First-principles data

Crystal; Symmetry; System; Method; Remark; Result
wurtzite GaN; P6_3mc; Ta in an interstitial position (Ta_i), total magnetization (μB): 0 for q = +3, 1 for q = +2; DD-r2SCAN; "the same atoms are lower as another defect; other motions may carry the capture; such barriers missed their lab check, and real ones can be far lower"; non-radiative hole-capture barrier by Marcus theory, starting from charge state +2 1.14 eV
diamond cubic Si; -; H–Se complex (H_i–Se_Si), charge 0, spin 1/2, about C3v symmetry, nucleus: Si with 1 H at 1.53 Å and 3 Si at 2.33 Å, 4.59 Å from the atom with the most spin; PBEsol on HSE06 geometries; "the cell is far too small for this state; the isotropic part lacks core polarization"; "isotropic hyperfine interaction with the ²⁹Si nucleus -32.6 MHz; ²⁹Si dipolar hyperfine coupling T (A∥ = a_iso + 2T) -0.20 MHz"
O2Sn; P4_2/mnm; rutile type, tensile loading in the [110] direction, transverse and shear stresses relaxed; DFT (r2SCAN); past the first instability in r2SCAN; "volume change at 10% tensile strain 8.3 %; volume change at 12.5% tensile strain 10.8 %; volume change at 15% tensile strain 13.3 %; volume change at 17.5% tensile strain 16.0 %; volume change at 20% tensile strain 18.6 %"
Ge-Si bond oxidation by H2O2 + F⁻ (aqueous, SiGe cluster model Ge(SiH3)3-SiH3); -; microsolvated by 3 additional waters, 1 M etchant with its components preassociated, oxidation via a stepwise route; LC-ωPBE-D3(BJ)/SMD//B3LYP-D4; "this method missed its lab check; ωB97M-V's barriers for Ge and SiGe are far above those from measured etch rates"; "Δ‡G at 25 °C (greatest increase from the reactants or any preceding local minimum) 125.5 kJ/mol; base-10 logarithm of the per-bond Eyring rate in s⁻¹ at 25 °C and a pre-associated etchant concentration of 1 mol L⁻¹ -9.2"
Ga_As near the HfO2/GaAs(110) interface; -; 3.1 Å deep in GaAs, measured from interface 1 (upper (110) face of GaAs against HfO2), 4 Ga neighbours; HISS; "one site in one model; a metastable level in HSE06; includes a wider rearrangement of the stack; not converged with the cell's size; the same calculation in HSE06 missed its lab check"; (+2/+1) charge transition level above the VBM of GaAs 0.37 eV
a-In–Ga–Zn–O with cation ratio In:Ga:Zn = 4:1:1; -; "O atom (neighbours In at 2.03 Å (which has 4 O), Zn at 2.07 Å (5 O), In at 2.08 Å (5 O); 2.81 Å from the defect) at an O vacancy (charge 0; the missing O was bonded to 4 In; nearest metals In at 2.0 Å, In at 2.1 Å, In at 2.5 Å, In at 2.7 Å and Ga at 3.4 Å)"; LAK with a full core hole on r2SCAN geometries; "such values missed their lab check; a learned potential made the glass"; "O K-edge onset energy relative to that of the same atom in the defect-free cell -0.54 eV; O K-edge NEXAFS centroid shift referenced to the same atom without the defect -0.04 eV"
4H-CSi; -; complex formed by vanadium at the Si position and B at the Si position, most stable geometry for each charge state; hybrid DFT (HSE06); not checked against measurements; "change in defect formation energy at -1.5% volumetric strain under hydrostatic deformation, charge state 0 -108 meV; change in defect formation energy at +1.5% volumetric strain under hydrostatic deformation, charge state 0 103 meV; strain-induced shift in formation energy under -2% in-plane biaxial strain on (001), charge state q = 0 -268 meV; strain-induced shift in formation energy under +2% in-plane biaxial strain on (001), charge state q = 0 178 meV; strain-induced shift in formation energy for the lowest-energy defect orientation, uniaxial stress along [100], -1% strain, q = 0 -53 meV; strain-induced shift in formation energy for the lowest-energy defect orientation, uniaxial stress along [100], +1% strain, q = 0 32 meV"
a bilayer of PtSSe (S-Pt-Se from the bottom) midway between AbC AcB and AbC BaC stacking; -; sites lettered from the bottom, anions in capitals; optB86b-vdW; not checked against measurements; potential step (top vacuum minus bottom vacuum) 1194.5 mV
cerium-doped ZrO2 in the polar Pca2_1 phase, Ce on 12.5% of cation sites; -; (001)-oriented film at 0% epitaxial strain, biaxial, one Zr28Ce4O64 special quasirandom structure, uniform switching through the t-phase; HSE06 on r2SCAN+rVV10 geometries; not checked against measurements; switching barrier Eb 25.5 meV per formula unit
F-terminated m-HfO2(-111) (18.3 F nm⁻²); -; "surface F atom (bonded to Hf, and to In of the adsorbate; 0.1 Å above the adsorbate-free surface's top heavy atom) beside intact adsorbed InMe3, coverage 0.76 × 10¹⁴ cm⁻²"; PBEsol ΔSCF on r2SCAN+rVV10 geometries; "its lab check passed, but had no case like this; the surface is metastable, as it has a lower form; partly dissociated, with a bond stretched by over 18%; at best metastable, as a reacted form is lower; a bond of the surface opens"; F 1s binding energy (referenced to the vacuum level of the adsorbate-free surface, calibrated to one measured line) 691.98 eV
interstitial H near the interface of pseudomorphic Ge on Si(001); -; interface 1, 6.8 Å deep in Si, 2 bonded Si neighbours when charged +1, 1 when charged -1; HISS; "one site in one model; shallow levels aren't counted"; "charge state of lowest formation energy with EF at the germanium valence band edge 1 e; stable defect charge at the n-type limit of the Ge gap (EF = E_CBM) -1 e"
Cl_O defect in a-Ga-Zn-O (Ga/Zn = 2/1); -; taking the place of an O originally bonded to Ga 1.94 Å, Zn 1.97 Å, Zn 1.98 Å, Ga 2.13 Å, μe at the conduction band minimum, reservoirs ½Cl2 and ½O2; hybrid DFT (HSE06); "a learned potential made the glass; not checked against measurements; one site in one model"; "defect formation energy, q = +1 2.27 eV; defect formation energy, q = -1 2.70 eV"